Calculated properties

[r2SCAN+D3(BJ)] C16H22Br6F2As2Sn (P-1) (remark: doubtful): directional harmonic mean hole mass ⟨1/m_h*⟩⁻¹ = 4.062 m_0
[GGA-PBEsol] Al2B3N3P2 (I-4m2, tetragonal): average volume per atom = 9.8 A^3/atom
[r²SCAN] DyCu2Pb2 (I4/mmm, tetragonal): max. atomic spin moment m_s = 4.563 μB
[SCAN] KVS2O8 (C2/m, monoclinic) (remark: doubtful: it includes the strain energy of another functional's geometry): ΔH_f = -2.02 eV/atom
[LDA] CdMnSe2 (Cm, monoclinic), (001)-plane biaxial strain: +1.6%: effective mass of electrons = 0.12 m_0
[GGA-PBEsol] Cs4RbAuO2Te (P4/mmm), on the lattice of Cs4RbAuO2Se (remark: doubtful): directional harmonic mean hole mass ⟨1/m_h*⟩⁻¹ = 1.554 m_0
[CHGNet 0.3.0 (machine-learned potential)] Li2SrGeSe4 (I-42m), at 0.5 GPa: average volume per atom = 23.9 A^3/atom
[r²SCAN] AuCu8 (I4/mmm, tetragonal): average volume per atom = 12.2 A^3/atom
[r²SCAN] ScAuSn (P-62m, hexagonal): ρ = 9.455 g/cc, avg. NN distance r_NN = 2.785 Å, a = 7.324 Å, c = 4.090 Å, mean Sn-site bond distance (CN = 10) = 3.060 Å
[MS2] PtSSe (P3m1, trigonal), (0001)-plane biaxial strain: +3%: computed E_gap = 0.00 eV
[r2SCAN+D3(BJ)] CClAs (I4mm, tetragonal): effective mass of electrons = 1.06 m_0
[EAM (force field)] PtNi7 (P-6m2, hexagonal): single-crystal elastic constant C44 = 58.97 GPa, Poisson's ratio (Voigt–Reuss–Hill average) = 0.327, polycrystalline longitudinal sound velocity = 5.004 km/s, v_t (polycrystal) = 2.536 km/s, θ_D from the mean sound velocity = 379.2 K
[HSE] Hf2ZrNi4Si4 (Immm, orthorhombic), ε_[001] = +2%, uniaxial: average volume per atom = 14.1 A^3/atom
[GGA-PBEsol] PdNi6 (R-3m, rhombohedral): net magnetic moment μ = 0.57 Bohr magnetons per atom
[HSE06+D3(BJ)] C2CuN2Se2 (C2/m, monoclinic), at a pressure of 1 GPa (remark: doubtful): net magnetic moment μ = 0.14 Bohr magnetons per atom
[MS-B86bl] TaNbPd (P4/nmm, tetragonal): average DOS within approximately ±0.2 eV of the Fermi level = 0.762 states/eV per atom
[DD-RSH-CAM] C9H7P3 (P-1), +2% biaxial strain in the (001) plane: computed min. direct gap = 2.799 eV
[GGA-PBEsol] Li2CrCl4 (C2/m, monoclinic): max. atomic spin moment m_s = 3.588 μB
[r2SCAN+rVV10] Sb4S3 (R-3m), +1% biaxial strain in the (0001) plane: a = 4.066 Å, c = 38.84 Å, ρ = 5.225 g/cc, avg. NN distance r_NN = 2.778 Å, minimum distance from S to its nearest neighbors = 2.710 Å, largest S–ligand distance in the first coordination shell = 2.901 Å
[PET-OMat-S (machine-learned potential)] NbMnGaC (P-6m2, hexagonal): ΔH_f = -0.32 eV/atom
[LDA] HfTiFe3As2 (R3m, rhombohedral) (remark: doubtful: it includes the strain energy of another functional's geometry): ΔH_f = -0.66 eV/atom
[vdW-DF-cx] PdIn (Pm-3m, cubic), (111)-plane biaxial strain: -1.5%: average volume per atom = 17.2 A^3/atom
[GGA-PBEsol] CuGaSi2O6 (R3, rhombohedral), at a pressure of 10 GPa: computed min. direct gap = 0.963 eV
[r²SCAN] Zr4FeNi (I422, tetragonal): average volume per atom = 18.6 A^3/atom
[r²SCAN] La2Ir3CdSi4 (P-4m2), at 1.5 GPa: average DOS within approximately ±0.2 eV of the Fermi level = 0.543 states/eV per atom
[r²SCAN] MnTe (F-43m, cubic), (111)-plane biaxial strain: +1.5%: net magnetic moment μ = 2.50 Bohr magnetons per atom
[PET-OMat-S+D3(BJ) (machine-learned potential)] Bi2Se (P-3m1, trigonal), strained +2.25% in shear between [11-20] and [1-100]: strain-induced change in total energy = 0.744 meV per atom, σ_shear = 0.356 GPa
[SevenNet-l3i5 (machine-learned potential)] CdMg7S6Se2 (P3m1): lowest optical phonon frequency at Γ (imaginary shown as negative) = 25.73 cm-1
[GGA-PBEsol] IrMn2Al3 (P4/mmm, tetragonal): computed E_gap = 0.00 eV
[HSE] Cs2MnF2Br4 (I4/mmm, tetragonal), fixed Cs2MnF2Cl4 cell: max. atomic spin moment m_s = 3.230 μB
[GGA-PBEsol] RbLiZrF6 (P312, trigonal): ρ = 3.216 g/cc, avg. NN distance r_NN = 2.107 Å, a = 5.431 Å, c = 6.017 Å, mean Zr-site bond distance (CN = 6) = 2.015 Å
[GGA-PBEsol] TiPd4Ge3 (I4/mmm, tetragonal): lowest optical phonon frequency at Γ (imaginary shown as negative) = -58.27 cm-1